Q: What does G0W0 from PBEsol give for GaAl2C (P3m1) (start: PBEsol)?
A: The PBEsol+G0W0 quasiparticle lifetime of electrons 2 eV above the Fermi level is 16.4 fs, the electron inelastic mean free path at 2 eV (G0W0 on top of PBEsol) is 17.1 nm, the inelastic lifetime τ of 2 eV holes from PBEsol-based G0W0 is 8.8 fs, the hole inelastic mean free path at 2 eV (G0W0 on top of PBEsol) is 6.2 nm and the electron inelastic mean free path at 5 eV (G0W0 on top of PBEsol) is 3.0 nm.

Q: What does G0W0 from PBEsol give for cubic Co2 Mn1 Ni1 (Fm-3m)?
A: The PBEsol+G0W0 quasiparticle lifetime of electrons 2 eV above the Fermi level is 3.0 fs, the electron inelastic mean free path at 2 eV (G0W0 on top of PBEsol) is 0.8 nm, the electron inelastic mean free path at 5 eV (G0W0 on top of PBEsol) is 1.1 nm, the inelastic lifetime τ of 2 eV holes from PBEsol-based G0W0 is 1.9 fs, the hole inelastic mean free path at 2 eV (G0W0 on top of PBEsol) is 0.4 nm and the majority-to-minority electron IMFP ratio λ↑/λ↓ at 2 eV from G₀W₀ with a PBEsol starting point is 23.3.